{"formula": "surface reaction N(CH₃)₂(ads) + NH₃(ads) → HN(CH₃)₂(ads) + NH₂(ads) on Mo(321)", "xc": "r²SCAN+rVV10//rev-vdW-DF2", "remark": "the same calculation in rev-vdW-DF2 missed its lab check", "ΔE‡ from the separately adsorbed reactants [eV]": 0.83}
{"formula": "gaseous CF3CHFCF3⁺", "case": "doublet, cation of: 1,1,1,2,3,3,3-heptafluoropropane", "xc": "ωB97X-D3(BJ)", "ZPVE [eV]": 1.321}
{"formula": "an N dangling bond (backed by two Si) near the interface of Si3N4 on the polar faces of GaN", "case": "2.4 Å into the amorphous Si3N4 from interface 2, the N face, (000-1), of GaN against Si3N4, total charge 0, reaction: N• + H2 → N-H + H", "xc": "HSE06 + transition-state theory with a kT/h prefactor", "remark": "one path at one site in one model; the released atom ends up bonded, not free; not checked against measurements", "log10 of the ZPE-corrected forward rate constant in s⁻¹ at 125 °C": 2.8, "log10 of the ZPE-corrected forward rate constant in s⁻¹ at 400 °C": 7.2}
{"formula": "Si(CH₃)₃(OH) on Ru(0001)", "xc": "detailed balance with unit sticking on optB88-vdW//rev-vdW-DF2", "remark": "the same calculation in rev-vdW-DF2 missed its lab check on binding energies", "log10 of the rate constant for desorption in s⁻¹ at 200 °C": 6.6, "log10 of the rate constant for desorption in s⁻¹ at 300 °C": 8.3, "log10 of the rate constant for desorption in s⁻¹ at 400 °C": 9.4}
{"formula": "the reaction cyclo[CH2CH2CHCHCH]* → CpH* + H* on Si-terminated IrSi(011) (axes b < a < c)", "xc": "RPBE//rev-vdW-DF2", "remark": "not checked against measurements", "ΔE_r (each adsorbed species calculated separately) [eV]": 0.27}
{"formula": "Si(111) with every top Si atom bearing a single Cl", "case": "etch step (*Si)2SiCl2 + F(g) → (*Si)SiCl2F + *Si• (F• breaking the Si-Si back bond; once the site has reacted with 1 Cl2), lateral cell area of 1.15 nm²", "xc": "rev-vdW-DF2//r²SCAN+rVV10", "remark": "not checked against measurements; an adsorbed atom starts beneath the surface; includes the strain of a crowded layer", "ΔE_ads before reaction (negative if bound) [eV]": -0.87}
{"formula": "underdense amorphous InGaZnO₄ of density 5.53 g/cm³", "case": "O atom (bonded to 4 In at 2.05 to 2.27 Å), quenched, defect-free, sample ID 5", "xc": "r²SCAN with semicore states", "remark": "such values missed their lab check; a learned potential made the glass", "NQCC C_Q for ¹⁷O [MHz]": 1.66}
{"formula": "antiparallel (AP) bilayer PtS₂ at 50% of the sliding displacement from AbC/AcB to AbC/BaC", "case": "with -2% biaxial strain applied, stacking notation starts at the bottom, capitals mark anions", "xc": "optB86b-vdW", "remark": "not checked against measurements; sensitive to the choice of valence shells", "E_tot − E_tot(AbC AcB stacking) [meV per unit cell]": 21.73, "spacing of the atomic planes bounding the van der Waals gap [Å]": 3.017}
{"formula": "breakdown of Al(CH₃)₂ClF already adsorbed on Al/Rh-terminated RhAl(110) into Al(CH₃)ClF* and CH₃*", "xc": "optB88-vdW//rev-vdW-DF2", "remark": "the same calculation in rev-vdW-DF2 missed its lab check; an earlier saddle may be higher", "E_TS − E_IS, with the adsorbed reactant as initial state [eV]": 0.32}
{"formula": "Cu native-oxide surrogate, Cu₂O(100) with 5.6 bridging OH per square nanometer", "case": "reaction MoF6 → MoF5* + F*, lateral cell area: 1.43 nm²", "xc": "r²SCAN+rVV10", "remark": "this method missed its lab check on barriers; a spin crossing wasn't calculated", "apparent barrier (transition state vs. separated reactants) [eV]": -0.96}
{"formula": "gaseous MoSF", "case": "name: fluorosulfidomolybdenum", "xc": "r²SCAN-D4//ωB97X-D3(BJ)", "remark": "not checked against measurements; a ground state's spin is unsure", "adiabatic electron affinity [eV]": 1.66, "vertical detachment energy (VDE) of the anion [eV]": 1.82}
{"formula": "ordered Hf₀.₅Zr₀.₅O₂", "sg": "Pc", "case": "H in an interstitial position paired with an Al dopant on a Hf site, polar orthorhombic phase, Hf and Zr in alternate (001) planes, charge -2, C1 symmetry, atom: the defect's H, with 1 Zr, 5 O and 2 Hf as neighbours", "xc": "DFT (r2SCAN)", "highest local vibrational mode (LVM) frequency with only this atom allowed to move [cm⁻¹]": 1534, "second-highest vibrational wavenumber from the single-atom partial Hessian (all other atoms frozen) [cm⁻¹]": 1141, "ν̃_E (softest axis, all other atoms fixed) [cm⁻¹]": 1059}
{"formula": "ZnO (P63mc) with Sb on 2.08% of the Zn sites (8.8×10²⁰ cm⁻³)", "case": "periodic array of neutral dopants, at the undoped r2SCAN lattice, site symmetry 3m, no spin-orbit coupling", "xc": "HSE06 on r²SCAN geometries", "remark": "this method missed its lab check; another form is close in energy, and other methods may prefer it", "computed Δ(E_C − E_V) on doping for the host-like band edges [eV]": 0.171}
{"formula": "freestanding (001)-oriented HfO₂ thin film 6 cation layers thick, cut from the ferroelectric orthorhombic Pca2_1 phase", "case": "polar axis c, 1×2 cell, with 2 × (OH⁻ added on the positive face and H⁺ added on the negative face), doped with 1 Al for Hf and 1 F for O per 52 Å² cell, dopants in the middle layers", "xc": "PBEsol on r²SCAN+rVV10 geometries", "remark": "not checked against measurements; sensitive to the arrangement of H; its sign can depend on which middle layer the dopants took", "dopant-induced shift in the vacuum-level step ΔE_vac (P+ surface minus P− surface) [eV]": 0.03}
{"formula": "BF₃⁺ → F⁺ + BF₂ in the gas phase", "xc": "ωB97M-V//ωB97X-D3(BJ)", "remark": "not checked against measurements; unsure, as CCSD(T) disagrees; may be wrong, to judge by measurements", "0 K dissociation energy [eV]": 9.55}
{"formula": "Ge(100)-(2×1), with one H on each dimer atom", "case": "etch step (*Ge)2(*GeH)GeF + HF(g) + NH3(g) → (*Ge)(*GeH)GeF2 + *GeH + NH3(g) (HF breaking the Ge-Ge back bond, with NH3 as the proton's relay), 1.28 nm² cell", "xc": "HSE06-D3(BJ)//r²SCAN+rVV10", "remark": "not checked against measurements", "co-adsorption energy of the two reactant molecules (negative if bound) [eV]": -1.12, "energy of reaction for infinitely separated reactants and products [eV]": 0.21, "ΔE (separated reactants → adsorbed products) [eV]": -0.12, "energy required to desorb the volatile reaction product [eV]": 0.33}
{"formula": "amorphous In-Ga-Zn oxide (In:Ga:Zn = 1:1:4)", "case": "O atom (bonded to 3 In and 1 Zn; 2.74 Å from the defect) at an O vacancy holding one H (charge -1; as H on metal; the missing O was bonded to 1 In and 3 Zn; nearest metals Zn at 1.6 Å, Zn at 1.8 Å, In at 2.0 Å, Zn at 2.1 Å and Zn at 3.5 Å)", "xc": "DFT (r2SCAN)", "remark": "not checked against measurements; a learned potential made the glass; it may ionize in a larger cell; metals trap two of the electrons, and in HSE06 such forms are almost never as stable as charge +1; without the cell's charged background, about 0.2 eV higher per unit of positive charge; with the core hole its sign may differ", "initial-state chemical shift of the O 1s binding energy from its mean in the defect-free film [eV]": 0.03, "initial-state contribution to the O 1s binding energy shift, referenced to the same atom with no defect present [eV]": 0.01}
{"formula": "the gas-phase reaction SiH2Br2 + HF → SiHFBr2 + H2", "xc": "ωB97M(2)//PBE0-D3(BJ)", "remark": "not checked against measurements; the barrier from the reactants' complex may be much higher", "ΔH‡ (298 K), one step, relative to separated reactants [kJ mol⁻¹]": 132.5}
{"formula": "a-SiO₂ (4.1 OH/nm²)", "case": "reaction O-[C4H12NSi]* + HfCp(OMe)3 → O-Hf(C5H5)(OMe)2* + [C4H12NSi]OMe (HfCp(OMe)3 = (cyclopentadienyl)trimethoxohafnium) at a full inhibitor layer of bis(dimethylamino)dimethylsilane (bound by SiMe2(NMe2)2 + H* → SiC4H12N* + C2H7N; 2.1 per nm²), less one molecule per cell,, lateral cell area: 1.45 nm²", "xc": "optB88-vdW//r²SCAN+rVV10", "remark": "not checked against measurements; one patch of a glass that a learned potential made; the reference layer relaxed to a lower form; the slab has a lower form", "ΔE_r for forming the adsorbed products from the non-interacting reactants [eV]": -0.33, "reaction energy including product desorption, relative to the separated reactants [eV]": -0.04}
{"formula": "the gas-phase ion-pair formation e⁻ + TaCl4(OSiH3) → TaCl3(OSiH3)⁺ + Cl⁻ + e⁻", "xc": "ωB97M-V//ωB97X-D3(BJ)", "remark": "not checked against measurements", "0 K thermochemical threshold energy [eV]": 6.79}
{"formula": "gas-phase reaction BMe2(NHiPr) → BMe2(NH2) + propene", "xc": "ωB97M(2)//PBE0-D3(BJ)", "remark": "not checked against measurements", "reaction enthalpy at 298 K [kJ mol⁻¹]": 72.2}
{"formula": "single F atom adsorbed on suspended single-layer black phosphorus", "xc": "hybrid DFT (HSE06)", "remark": "such sites, shapes and spins missed their lab check", "elevation of the fluorine atom above the sheet's outer plane of atoms with charge 0 [Å]": 1.79, "Bader charge of the F atom in charge state 0 [e]": -0.82, "spin magnetic moment per supercell, charge state -1 [Bohr magnetons]": 0.0, "d_NN(F–P), q = -1 [Å]": 1.69, "elevation of the fluorine atom above the sheet's outer plane of atoms with charge -1 [Å]": 2.00, "Bader charge of the F atom in charge state -1 [e]": -0.83}
{"formula": "MoC", "sg": "P-6m2", "case": "Cu migration by the interstitial mechanism", "xc": "optB86b-vdW on r²SCAN geometries", "remark": "not checked against measurements", "in-plane migration barrier, (001) plane [eV]": 2.59, "upper limit on the migration energy for diffusion in all three dimensions [eV]": 4.88, "transition-state solution energy of Cu, highest saddle, vs. elemental bulk Cu [eV]": 8.45}
{"formula": "the reaction CH2NH* → CH2N* + H* on Si-terminated C49-TiSi2(021) (axes a < c < b)", "xc": "harmonic transition-state theory on rev-vdW-DF2", "remark": "this method missed its lab check on barriers; the surface itself rearranges", "log10(k_f/s⁻¹) at 200 °C": 5.9, "log10(k_f/s⁻¹) at 300 °C": 7.2, "log10(k_f/s⁻¹) at 400 °C": 8.1}
{"formula": "decomposition of adsorbed SiIOCH(CH₂N(CH₃)₂)(CH₃) to adsorbed dmap and SiI on Ni-terminated δ-phase Ni₂Si(100) (lattice parameters b < a < c)", "case": "dmap: 1-dimethylamino-2-propoxide", "xc": "harmonic transition-state theory on RPBE//rev-vdW-DF2", "remark": "further bonds break past the saddle", "log10(k_f/s⁻¹) at 200 °C": -0.3, "log10(k_f/s⁻¹) at 300 °C": 1.9, "log10(k_f/s⁻¹) at 400 °C": 3.5}
{"formula": "zinc-blende Si₀.₅Ge₀.₅", "sg": "F4̄3m", "case": "Fe in an interstitial position, an ordered alloy, charge +1, spin 3/2, about C3v symmetry, nucleus: Fe with 4 Si at 2.45 to 2.50 Å and 6 Ge at 2.77 to 2.85 Å, part of the defect and with the most spin", "xc": "PBEsol on HSE06 geometries", "remark": "transition-metal guests' couplings missed their lab check; the orbital term is left out, and may be large", "⁵⁷Fe Fermi contact coupling [MHz]": -10.9, "anisotropic ⁵⁷Fe hyperfine coupling constant b (A∥ = a + 2b) [MHz]": 0.68}
{"formula": "F-substituted ZrSi₂(021) (Si-terminated, one Si → F, site depth 5.3 Å)", "case": "axes c < a < b", "xc": "RPBE on rescaled rev-vdW-DF2 geometries", "remark": "the same calculation in rev-vdW-DF2 missed its lab check on pure metals", "substitution energy of F for Si (F referenced to gas-phase HF minus ½ H₂, Si to solid Si) [eV]": 1.96}
{"formula": "surface reaction CC(O)O_ads → CCO_ads + O_ads on single-crystal Cu(111)", "xc": "rev-vdW-DF2", "remark": "this method missed its lab check", "E_TS − E_IS, with the adsorbed reactant as initial state [eV]": 0.33}
{"formula": "tetragonal (P42/nmc) HfO2 with uncompensated vacancies on 3.12% of the O sites", "case": "stress-free, Hf32O62 cell", "xc": "HSE06 on r²SCAN+rVV10 geometries", "remark": "not checked against measurements", "computed E_g (counting any defect levels) [eV]": 2.17}
{"formula": "Ni2Al3", "sg": "P-3m1", "case": "randomly placed Ni atoms on Al sites, 6.0 per 100 lattice sites, or 10% of the Al sites", "xc": "DFT (PBEsol)", "rms displacement u_rms of atoms from their lattice sites [Å]": 0.09, "largest principal strain against the perfect crystal at equal volume (in any cell, uncertain by up to 2 points) [%]": 0.4}
{"formula": "wurtzite BeO", "sg": "P6₃mc", "case": "H in an interstitial position paired with H in an interstitial position, minimum-energy configuration at every charge state", "xc": "DD-r²SCAN", "remark": "the pair may not be bound; not checked against measurements", "charge-state +2 relaxation volume, Fermi level pinned to the valence band edge [Å3]": 8.6, "Ω_rel for q = +2 with E_F at the conduction-band minimum [Å3]": 24.8, "dΔE_f/dε for (001) in-plane biaxial strain (positive in tension), q = +2, ε_F = 0 at the VBM [meV/%]": -59, "lowest slope of formation energy vs. tensile strain among defect orientations, uniaxial stress along [100], charge +2, Fermi level at the valence band maximum [meV/%]": -35, "max ∂E_form/∂ε for [100] uniaxial stress, tension positive, maximum taken over orientations, charge state q = +2, ε_F = VBM [meV/%]": -16}
{"formula": "reaction RhO(cod)* → RhO* + cod* on Rh(211)", "case": "cod: 1,5-cyclooctadiene", "xc": "r²SCAN+rVV10//rev-vdW-DF2", "remark": "this method puts whole depositions too far uphill; the slab's lower magnetic state isn't used", "ΔE_r (each adsorbed species calculated separately) [eV]": -0.44}